Calculated properties

Calculations on the neutral Rh vacancy (next to 2 Ir and 10 Rh) in IrRh7 (Fm-3m, No. 225) (32-atom supercell) with HSE06 yield a density of states within about 0.4 eV of the Fermi level of 0.917 states/eV per atom.
Calculations on the (110) surface of Cs2NaFeCl6 double perovskite (Fm-3m) (14.5 Å film) with HISS yield a net moment of 0.50 μB/atom.